Computed values

With rMS-RPBEl, we obtain for BCaNPd (space group P4/nmm) (+3% biaxial strain in the (110) plane) (remark: doubtful) a strain energy per atom of 19.70 meV per atom.
With AM05, we obtain for Hg$_3$Mg$_3$Se$_4$Te$_2$ (space group P3m1) a V/N of 29.6 Å³ per atom.
With DFT (PBEsol), we obtain for CrNi$_4$Se$_8$ (space group F$\bar{4}$3m) (remark: not the ground state) a V/N of 18.6 Å³ per atom.
Calculations on CoCu$_2$Ni$_3$ (space group P3m1) (+1.2% uniaxial strain along [11-20]) with r2SCAN meta-GGA yield a calculated bandgap energy of 0.00 eV.
Calculations on HfOSe (space group P4/nmm) (-2.25% biaxial strain in the (110) plane, other dimensions held) with HSE06 hybrid DFT yield a mean nearest-neighbour distance of 2.362 angstrom, a shortest center-to-vertex distance in the Se coordination polyhedron of 2.771 angstrom and a d$_{max}$ from Se to its first coordination shell of 3.050 angstrom.
With r2SCAN meta-GGA, we obtain for LaLuSi2 (space group Amm2) a shear sound speed (polycrystalline) of 2.740 km/s and a θ$_D$^el of 318.0 K.
Calculations on Mg$_4$S$_7$SeZn$_4$ (space group P3m1) with HSE06 hybrid DFT yield an E$_{form}$ of -1.21 eV atom⁻¹.
Calculations on antimony(III,V) oxide (space group I4$_1$/amd) (on the lattice of BiO2) with WC yield a near-Fermi-level density of states (DOS, window half-width ≈ 0.2 eV) of 0.207 states/eV per atom.